{"formula": "BaIrZnIn", "sg": "R3m", "xc": "GGA-PBEsol", "elastic constant C13 [GPa]": 39.45, "elastic constant C33 [GPa]": 65.33, "elastic constant C44 [GPa]": 17.66, "Drude plasma energy (mean over directions) [eV]": 3.659, "Drude plasma energy (in the basal plane) [eV]": 4.083, "Drude plasma energy (along c) [eV]": 2.612}
{"formula": "trigonal MgNaTeI", "sg": "#156", "xc": "GGA-PBEsol", "elastic constant C13 [GPa]": 14.92, "elastic constant C33 [GPa]": 38.90, "elastic constant C44 [GPa]": 6.25, "Poisson's ratio (Hill average)": 0.329, "longitudinal speed of sound in a polycrystal [km/s]": 3.067, "transverse speed of sound in a polycrystal [km/s]": 1.549}
{"formula": "Rb2SeI4", "sg": "I4/mmm", "xc": "HSE", "elastic constant C13 [GPa]": 3.98, "elastic constant C33 [GPa]": 12.62, "elastic constant C44 [GPa]": 3.53, "Poisson's ratio (Hill average)": 0.264, "longitudinal speed of sound in a polycrystal [km/s]": 1.853, "transverse speed of sound in a polycrystal [km/s]": 1.050}
{"formula": "tetragonal Bi2SrBaNa2", "sg": "#115", "xc": "GGA-PBEsol", "elastic constant C13 [GPa]": 14.00, "elastic constant C33 [GPa]": 39.83, "elastic constant C44 [GPa]": 8.54, "Poisson's ratio (Hill average)": 0.302, "longitudinal speed of sound in a polycrystal [km/s]": 2.749, "transverse speed of sound in a polycrystal [km/s]": 1.464}